DFT results

- Hf2TiN in Cmmm: HISS density of states within about 0.4 eV of the Fermi energy 0.397 states/eV per atom
- Sb₂S₂Te, 2D form, parallel-stacked bilayer, S on top of Sb: r²SCAN+D3(BJ) CBM depth below vacuum 4.8 eV
- LuGdO₃ in P3̄m1, superlattice with a 2 + 2 repeat: HSE06 magnetization M 1.4 μB per atom
- SiGe₃C in Imm2: r2SCAN calculated band gap 0.0 eV
- In₄RhCo in Pmmm, superlattice with a 1 + 1 repeat: HSE06 calculated band gap 0.0 eV
- Co₃NiCa₄ in Pmm2: r2SCAN density of states within about 0.4 eV of the Fermi energy 0.688 states/eV per atom, spin polarization near EF -40.33 %, largest local magnetic moment (spin contribution) 1.562 Bohr magnetons
- Ca4CdPb2 in R-3m: MACE-MPA-0 (machine-learned potential) elastic stiffness constant C44 18.13 GPa, highest Γ-point phonon frequency of the simulation cell 155.2 cm-1, Poisson's ratio (Voigt–Reuss–Hill average) 0.225, longitudinal sound speed in the polycrystalline material 3.257 km/s, S-wave velocity of the polycrystalline material 1.940 km/s, Debye temperature (elastic) 200.4 K
- Sc2HfZrN4 in P4/mmm, 2 + 2 superlattice: PET-OMAD-S (machine-learned potential) ΔEf -2.1 eV/atom